crystal & symmetry & case & functional & calculated lowest direct band-gap energy E$_{dir}$ [eV] \\
\hline
Sc$_3$InGaN$_5$(010) surface & Imm2 & 4.5 Å film & HISS & 2.831 \\
BeZnS$_2$(100) surface & Pna2$_1$ & 15.5 Å film & HISS & 4.856 \\